DFT results

At the r2SCAN meta-GGA level, Ta in hcp Ru at the symmetric tilt grain boundary with boundary plane (11-23) and rotation axis [1-100] (solute at the most compressed Ru site of the GB, 1 atom per 0.83 nm²) (remark: this method missed its lab check) shows an E_seg relative to a substitutional site in bulk Ru (negative if bound) of -0.03 eV.